DFT results

We ran r2SCAN on Ni1 Si2 Ti2 in P4/mbm and found that its electronic DOS in a window of about ±0.2 eV centered on the Fermi energy is 0.529 states/eV per atom. When Au4Al3 in I4/mmm (+3.6% shear strain between [110] and [001]) is calculated with r2SCAN, the electronic DOS in a window of about ±0.2 eV centered on the Fermi energy is 0.145 states/eV per atom, the total energy per atom referenced to zero strain is 2.901 meV per atom and the stress in shear is 1.678 GPa. We ran r2SCAN on ordered In0.5Al1.5NAs in P3m1 (shear strain of +1.2% between the [1-100] and [11-20] directions) and found that its electronic DOS in a window of about ±0.2 eV centered on the Fermi energy is 0.054 states/eV per atom, its total energy per atom referenced to zero strain is 0.269 meV per atom and its stress in shear is 0.435 GPa. We ran r2SCAN+rVV10 on B2 ruthenium aluminide and found that its electronic DOS in a window of about ±0.2 eV centered on the Fermi energy is 0.742 states/eV per atom and its average electron speed at the Fermi level is 5.918 10⁵ m/s.